DFT results

Calculations on rhombohedral CaGa2P2O7 [R32] with r2SCAN yield a calculated lowest direct bandgap of 4.076 eV.